Computed values

| Compound | System | Theory | Remark | Nonlocal dispersion term of the adsorption energy [eV] |
|---|---|---|---|---|
| Ru(EtCp)2 adsorbed on fluorinated rutile SnO2(110), with 4.7 terminal F and 4.7 bridging F per nm² | coverage 0.78 per nm², intact | r2SCAN+rVV10 | the gap nearly closes, so it's sensitive to the cell and method | -0.67 |
| F2 adsorbed on Ge(100)-(2×1), with one OH and one H on each dimer, and every OH on the same side of the row | coverage 0.78 per nm², reacted: split into 2 × F (on Ge), 1 F-F bond opened | r2SCAN+rVV10 | - | -0.14 |